DFT results

1. amorphous InGaZnO4 with 6.0 oxygen atoms per nm² of its clean surface exchanged for bromine at 2 Br per O, 1.16 nm² cell: r2SCAN+rVV10 (remark: a rebuilt layer, which a real surface needn't reach; one patch of a glass that a learned potential made) ⟨q_Bader⟩ before modification, lifted surface In bonded to 3 added Br 1.84 e, mean net Bader charge after modification, lifted surface In atoms bonded to 3 added Br atoms 1.57 e, mean interatomic distance r(In–O) in the unmodified structure for back bonds that remain intact when surface In binds 3 added Br and is lifted 2.001 Å, In–O bond length following modification, averaged over the intact back bonds of raised surface In bonded to 3 added Br 2.050 Å
2. initially bare monoclinic HfO2(-111), after adsorbing 10.7 HF per nm², 1.31 nm² cell: r2SCAN+rVV10 (remark: a rebuilt layer, which a real surface needn't reach) ⟨q_Bader⟩ before modification, lifted surface O bonded to 2 added H -1.33 e, mean net Bader charge after modification, lifted surface O atoms bonded to 2 added H atoms -1.22 e, mean interatomic distance r(O–Hf) in the unmodified structure for back bonds that remain intact when surface O binds 2 added H and is lifted 1.989 Å, O–Hf bond length following modification, averaged over the intact back bonds of raised surface O bonded to 2 added H 2.282 Å
3. amorphous Al2O3 with 7.2 oxygen atoms per nm² of its clean surface exchanged for chlorine at 2 Cl per O, 1.11 nm² cell: r2SCAN+rVV10 (remark: a rebuilt layer, which a real surface needn't reach; one patch of a glass that a learned potential made) ⟨q_Bader⟩ before modification, lifted surface Al bonded to 4 added Cl 2.58 e, mean net Bader charge after modification, lifted surface Al atoms bonded to 4 added Cl atoms 2.47 e
4. F-covered GaN(10-10) at a coverage of 6.1 F atoms/nm², starting from the clean surface, 0.99 nm² cell: r2SCAN+rVV10 (remark: a rebuilt layer, which a real surface needn't reach) initial mean Bader charge of surface Ga later bonded to 1 added F 1.62 e, Q_Bader (mean, after modification) of surface Ga bonded to 1 added F 1.76 e, average backbond length to N before the modification for surface Ga bound to 1 of the added F (intact backbonds only) 1.909 Å, mean interatomic distance along intact Ga–N back bonds in the modified surface, for surface Ga binding 1 added F 1.913 Å
5. initially bare AlN(10-10), after adsorbing 8.6 F per nm², 0.93 nm² cell: r2SCAN+rVV10 (remark: a rebuilt layer, which a real surface needn't reach) initial mean Bader charge of surface Al later bonded to 1 added F 2.47 e, Q_Bader (mean, after modification) of surface Al bonded to 1 added F 2.52 e, average backbond length to N before the modification for surface Al bound to 1 of the added F (intact backbonds only) 1.853 Å, mean interatomic distance along intact Al–N back bonds in the modified surface, for surface Al binding 1 added F 1.863 Å
6. reconstructed hydroxylated (0001) surface of hexagonal La2O3 with 7.5 of its OH groups per nm² replaced by bromine, 1.20 nm² cell: r2SCAN+rVV10 (remark: a rebuilt layer, which a real surface needn't reach) ⟨q_Bader⟩ before modification, lifted surface La bonded to 3 added Br 2.13 e, mean net Bader charge after modification, lifted surface La atoms bonded to 3 added Br atoms 2.11 e, mean interatomic distance r(La–O) in the unmodified structure for back bonds that remain intact when surface La binds 3 added Br and is lifted 2.531 Å, La–O bond length following modification, averaged over the intact back bonds of raised surface La bonded to 3 added Br 2.414 Å
7. initially bare bixbyite In2O3(111), after replacing 1.7 O per nm² by S, 1.78 nm² cell: r2SCAN+rVV10 initial mean Bader charge of surface In later bonded to 1 added S 1.91 e, Q_Bader (mean, after modification) of surface In bonded to 1 added S 1.80 e, average backbond length to O before the modification for surface In bound to 1 of the added S (intact backbonds only) 2.185 Å, mean interatomic distance along intact In–O back bonds in the modified surface, for surface In binding 1 added S 2.176 Å
8. initially bare MgO(100), after adsorbing 5.7 HBr per nm², 1.41 nm² cell: r2SCAN+rVV10 (remark: a rebuilt layer, which a real surface needn't reach) initial mean Bader charge of surface Mg later bonded to 1 added Br 1.74 e, Q_Bader (mean, after modification) of surface Mg bonded to 1 added Br 1.74 e, average backbond length to O before the modification for surface Mg bound to 1 of the added Br (intact backbonds only) 2.095 Å, mean interatomic distance along intact Mg–O back bonds in the modified surface, for surface Mg binding 1 added Br 2.110 Å
9. initially unpassivated copper (100) surface with oxygen adsorbed to an areal density of 15.8 atoms/nm², 1.01 nm² cell: r2SCAN+rVV10 (remark: a rebuilt layer, which a real surface needn't reach; r2SCAN+rVV10's magnetism here may be an artefact) ⟨q_Bader⟩ before modification, lifted surface Cu bonded to 2 added O -0.02 e, mean net Bader charge after modification, lifted surface Cu atoms bonded to 2 added O atoms 0.76 e, pre-modification mean bond distance of intact back bonds to Cu for lifted surface Cu coordinated by 2 added O 2.517 Å, average length of the intact Cu–Cu back bonds after surface modification, for a lifted surface Cu bonded to 2 added O 2.599 Å
10. initially unpassivated aluminum (110) surface with bromine adsorbed to an areal density of 8.9 atoms/nm², 0.90 nm² cell: r2SCAN+rVV10 (remark: a rebuilt layer, which a real surface needn't reach) initial mean Bader charge of surface Al later bonded to 1 added Br -0.07 e, Q_Bader (mean, after modification) of surface Al bonded to 1 added Br 0.43 e, mean interatomic distance, prior to modification, along the Al–Al back bonds that stay intact, for surface Al binding 1 added Br 2.788 Å, mean d(Al–Al) of intact back bonds, post-modification, surface Al with 1 added Br 2.781 Å
11. initially unpassivated molybdenum (100) surface with chlorine adsorbed to an areal density of 20.2 atoms/nm², 0.79 nm² cell: r2SCAN+rVV10 (remark: a rebuilt layer, which a real surface needn't reach; r2SCAN+rVV10's magnetism here may be an artefact) initial mean Bader charge of surface Mo later bonded to 1 added Cl 0.05 e, Q_Bader (mean, after modification) of surface Mo bonded to 1 added Cl 0.29 e, mean interatomic distance, prior to modification, along the Mo–Mo back bonds that stay intact, for surface Mo binding 1 added Cl 2.707 Å, mean d(Mo–Mo) of intact back bonds, post-modification, surface Mo with 1 added Cl 2.699 Å
12. I-exchanged Si(100)-(2×1):H (one H per dimer atom) with 3.4 H per nm² converted to I, 1.18 nm² cell: r2SCAN+rVV10 initial mean Bader charge of surface Si later bonded to 1 added I 0.68 e, Q_Bader (mean, after modification) of surface Si bonded to 1 added I 0.39 e, mean interatomic distance, prior to modification, along the Si–Si back bonds that stay intact, for surface Si binding 1 added I 2.373 Å, mean d(Si–Si) of intact back bonds, post-modification, surface Si with 1 added I 2.373 Å
13. initially unpassivated silver (100) surface with chlorine adsorbed to an areal density of 6.0 atoms/nm², 1.33 nm² cell: r2SCAN+rVV10 initial mean Bader charge of surface Ag later bonded to 2 added Cl -0.02 e, Q_Bader (mean, after modification) of surface Ag bonded to 2 added Cl 0.24 e, mean interatomic distance, prior to modification, along the Ag–Ag back bonds that stay intact, for surface Ag binding 2 added Cl 2.870 Å, mean d(Ag–Ag) of intact back bonds, post-modification, surface Ag with 2 added Cl 2.883 Å
14. initially bare Si0.5Ge0.5(100), with buckled dimers (p(2×2)), after adsorbing 4.9 Br per nm², 1.23 nm² cell: r2SCAN+rVV10 (remark: one random arrangement of the alloy) initial mean Bader charge of surface Si later bonded to 1 added Br 0.03 e, Q_Bader (mean, after modification) of surface Si bonded to 1 added Br 0.77 e, mean interatomic distance prior to modification along the retained back-bonds to Ge and Si neighbours, for surface Si later bound to 1 newly introduced Br 2.382 Å, post-modification mean length of intact back-bonds to Ge and Si at surface Si sites with 1 added Br 2.411 Å
15. a rearranged form of bare C54-TiSi2(001), after adsorbing 7.7 H per nm², 1.57 nm² cell: r2SCAN+rVV10 (remark: a rebuilt layer, which a real surface needn't reach) initial mean Bader charge of surface Si later bonded to 1 added H -0.64 e, Q_Bader (mean, after modification) of surface Si bonded to 1 added H -0.03 e, mean length of the intact back bonds to Si, Ti before the modification (surface Si bonded to 1 H of the added atoms) 2.603 Å, mean length of the intact back bonds to Si, Ti after the modification (surface Si bonded to 1 H of the added atoms) 2.651 Å
16. initially unpassivated ruthenium (10-10) surface with oxygen adsorbed to an areal density of 17.4 atoms/nm², 0.92 nm² cell: r2SCAN+rVV10 (remark: a rebuilt layer, which a real surface needn't reach; r2SCAN+rVV10's magnetism here may be an artefact) ⟨q_Bader⟩ before modification, lifted surface Ru bonded to 4 added O -0.04 e, mean net Bader charge after modification, lifted surface Ru atoms bonded to 4 added O atoms 1.33 e, pre-modification mean bond distance of intact back bonds to Ru for lifted surface Ru coordinated by 4 added O 2.608 Å, average length of the intact Ru–Ru back bonds after surface modification, for a lifted surface Ru bonded to 4 added O 2.637 Å
17. monolayer MoS2, after replacing 2.9 S per nm² by F, 1.40 nm² cell: r2SCAN+rVV10 initial mean Bader charge of surface Mo later bonded to 1 added F 1.33 e, Q_Bader (mean, after modification) of surface Mo bonded to 1 added F 1.36 e, average backbond length to S before the modification for surface Mo bound to 1 of the added F (intact backbonds only) 2.403 Å, mean interatomic distance along intact Mo–S back bonds in the modified surface, for surface Mo binding 1 added F 2.400 Å
18. restructured a-SiO2 terminated by free OH after adsorption of 0.7 HCl molecules per nm², 1.45 nm² cell: r2SCAN+rVV10 (remark: a rebuilt layer, which a real surface needn't reach; one patch of a glass that a learned potential made) initial mean Bader charge of surface Si later bonded to 1 added Cl 3.34 e, Q_Bader (mean, after modification) of surface Si bonded to 1 added Cl 3.28 e, average backbond length to O before the modification for surface Si bound to 1 of the added Cl (intact backbonds only) 1.635 Å, mean interatomic distance along intact Si–O back bonds in the modified surface, for surface Si binding 1 added Cl 1.636 Å
19. fluorinated (001) surface of monoclinic ZrO2, with 7.5 bridging F per nm², after adsorbing 7.5 HF per nm², 1.07 nm² cell: r2SCAN+rVV10 (remark: a rebuilt layer, which a real surface needn't reach) initial mean Bader charge of surface Zr later bonded to 1 added F 2.72 e, Q_Bader (mean, after modification) of surface Zr bonded to 1 added F 2.77 e, bond distance before modification, averaged over the intact back bonds to the F and O neighbors of surface Zr that goes on to bind 1 added F 2.154 Å, average length of intact back bonds to F and O after modification, for surface Zr bonded to 1 added F 2.182 Å
20. initially clean (100) surface of TiN after 8.4 N per nm² have each been replaced by 2 O, 0.71 nm² cell: r2SCAN+rVV10 (remark: a rebuilt layer, which a real surface needn't reach) ⟨q_Bader⟩ before modification, lifted surface Ti bonded to 3 added O 1.84 e, mean net Bader charge after modification, lifted surface Ti atoms bonded to 3 added O atoms 2.06 e, mean interatomic distance r(Ti–N) in the unmodified structure for back bonds that remain intact when surface Ti binds 3 added O and is lifted 2.119 Å, Ti–N bond length following modification, averaged over the intact back bonds of raised surface Ti bonded to 3 added O 1.881 Å
21. F-covered NiAl(110) at a coverage of 4.3 F atoms/nm², starting from the clean surface, 0.92 nm² cell: r2SCAN+rVV10 (remark: a rebuilt layer, which a real surface needn't reach) initial mean Bader charge of surface Al later bonded to 1 added F 1.51 e, Q_Bader (mean, after modification) of surface Al bonded to 1 added F 1.90 e, average backbond length to Ni before the modification for surface Al bound to 1 of the added F (intact backbonds only) 2.511 Å, mean interatomic distance along intact Al–Ni back bonds in the modified surface, for surface Al binding 1 added F 2.539 Å
22. initially bare rutile TiO2(110), after replacing 5.2 O per nm² by 2 Br each, 1.15 nm² cell: r2SCAN+rVV10 (remark: a rebuilt layer, which a real surface needn't reach; sensitive to the slab's thickness) initial mean Bader charge of surface Ti later bonded to 1 added Br 2.33 e, Q_Bader (mean, after modification) of surface Ti bonded to 1 added Br 2.26 e, average backbond length to O before the modification for surface Ti bound to 1 of the added Br (intact backbonds only) 1.960 Å, mean interatomic distance along intact Ti–O back bonds in the modified surface, for surface Ti binding 1 added Br 1.921 Å
23. germanium (100) surface, initially bare with p(2×2) buckled dimers, after adsorption of 0.8 × 10¹⁴ HF molecules/cm², 1.28 nm² cell: r2SCAN+rVV10 initial mean Bader charge of surface Ge later bonded to 1 added F 0.10 e, Q_Bader (mean, after modification) of surface Ge bonded to 1 added F 0.68 e, mean interatomic distance, prior to modification, along the Ge–Ge back bonds that stay intact, for surface Ge binding 1 added F 2.528 Å, mean d(Ge–Ge) of intact back bonds, post-modification, surface Ge with 1 added F 2.475 Å
24. F-covered RuAl(110) at a coverage of 4.0 F atoms/nm², starting from the clean surface, 1.00 nm² cell: r2SCAN+rVV10 (remark: a rebuilt layer, which a real surface needn't reach; r2SCAN+rVV10's magnetism here may be an artefact) ⟨q_Bader⟩ before modification, lifted surface Al bonded to 4 added F 1.72 e, mean net Bader charge after modification, lifted surface Al atoms bonded to 4 added F atoms 2.62 e
25. (010)-oriented NiSi (Pnma axes, b shortest) with 3.5 iodine atoms per square nanometer adsorbed on its previously bare surface, 1.13 nm² cell: r2SCAN+rVV10 (remark: a rebuilt layer, which a real surface needn't reach; the starting surface has a lower form) initial mean Bader charge of surface Ni later bonded to 1 added I -0.41 e, Q_Bader (mean, after modification) of surface Ni bonded to 1 added I -0.33 e, average backbond length to Si before the modification for surface Ni bound to 1 of the added I (intact backbonds only) 2.285 Å, mean interatomic distance along intact Ni–Si back bonds in the modified surface, for surface Ni binding 1 added I 2.293 Å
26. initially pristine wurtzite ZnO(10-10) with HCl adsorbed at 8.9 nm⁻², 1.34 nm² cell: r2SCAN+rVV10 (remark: a rebuilt layer, which a real surface needn't reach) initial mean Bader charge of surface Zn later bonded to 1 added Cl 1.24 e, Q_Bader (mean, after modification) of surface Zn bonded to 1 added Cl 1.29 e, average backbond length to O before the modification for surface Zn bound to 1 of the added Cl (intact backbonds only) 1.888 Å, mean interatomic distance along intact Zn–O back bonds in the modified surface, for surface Zn binding 1 added Cl 1.995 Å
27. reconstructed, initially clean β-Ga2O3(010) surface with 2.9 adsorbed H atoms per nm², 1.37 nm² cell: r2SCAN+rVV10 (remark: a rebuilt layer, which a real surface needn't reach) initial mean Bader charge of surface O later bonded to 1 added H -1.30 e, Q_Bader (mean, after modification) of surface O bonded to 1 added H -1.27 e, average backbond length to Ga before the modification for surface O bound to 1 of the added H (intact backbonds only) 1.889 Å, mean interatomic distance along intact O–Ga back bonds in the modified surface, for surface O binding 1 added H 1.899 Å
28. initially bare Ir(111), after adsorbing 5.2 F per nm², 0.76 nm² cell: r2SCAN+rVV10 initial mean Bader charge of surface Ir later bonded to 1 added F -0.07 e, Q_Bader (mean, after modification) of surface Ir bonded to 1 added F 0.38 e, mean interatomic distance, prior to modification, along the Ir–Ir back bonds that stay intact, for surface Ir binding 1 added F 2.699 Å, mean d(Ir–Ir) of intact back bonds, post-modification, surface Ir with 1 added F 2.717 Å
29. β-Si3N4(0001) precovered with 6.0 F nm⁻² and 6.0 NH nm⁻², with a further 2.7 HF nm⁻² adsorbed, 1.50 nm² cell: r2SCAN+rVV10 (remark: a rebuilt layer, which a real surface needn't reach) initial mean Bader charge of surface Si later bonded to 1 added F 3.22 e, Q_Bader (mean, after modification) of surface Si bonded to 1 added F 3.26 e, average backbond length to N before the modification for surface Si bound to 1 of the added F (intact backbonds only) 1.737 Å, mean interatomic distance along intact Si–N back bonds in the modified surface, for surface Si binding 1 added F 1.719 Å
30. initially clean (110) surface of RuO2 after 0.9 O per nm² have each been replaced by 2 Cl, 1.18 nm² cell: r2SCAN+rVV10 initial mean Bader charge of surface Ru later bonded to 1 added Cl 1.89 e, Q_Bader (mean, after modification) of surface Ru bonded to 1 added Cl 1.81 e, average backbond length to O before the modification for surface Ru bound to 1 of the added Cl (intact backbonds only) 1.969 Å, mean interatomic distance along intact Ru–O back bonds in the modified surface, for surface Ru binding 1 added Cl 1.970 Å
31. initially unpassivated gold (100) surface with bromine adsorbed to an areal density of 0.7 atoms/nm², 1.34 nm² cell: r2SCAN+rVV10 initial mean Bader charge of surface Au later bonded to 1 added Br -0.05 e, Q_Bader (mean, after modification) of surface Au bonded to 1 added Br 0.06 e, mean interatomic distance, prior to modification, along the Au–Au back bonds that stay intact, for surface Au binding 1 added Br 2.891 Å, mean d(Au–Au) of intact back bonds, post-modification, surface Au with 1 added Br 2.954 Å
32. HCl-covered InP(110) (8.2 HCl/nm², initially bare), 1.47 nm² cell: r2SCAN+rVV10 (remark: a rebuilt layer, which a real surface needn't reach) initial mean Bader charge of surface In later bonded to 1 added Cl 0.93 e, Q_Bader (mean, after modification) of surface In bonded to 1 added Cl 1.09 e, average backbond length to P before the modification for surface In bound to 1 of the added Cl (intact backbonds only) 2.563 Å, mean interatomic distance along intact In–P back bonds in the modified surface, for surface In binding 1 added Cl 2.526 Å